DFT results

* Ti2TaGe2C2 (R-3m): r2SCAN meta-GGA net spin moment 0.00 μB/atom